DFT results

Ba3SrTa2O9 in P-3m1 | PBEsol | electron effective mass: 0.68 m_e
Li<sub>4</sub>Cr<sub>3</sub>Mn<sub>3</sub>O<sub>12</sub> in F222 | PBE+U | a: 5.671 Å | length of lattice vector b: 8.891 Å | c-axis lattice parameter: 17.00 Å